{"formula": "cubic Y2O3", "case": "pair made of the H interstitial and an O vacancy, charge +1, C1 symmetry, local vibrational mode: the 3rd highest of 3", "xc": "HSE06 at r²SCAN's lattice", "remark": "the H fills the vacancy", "wave number within the harmonic approximation [1/cm]": 848}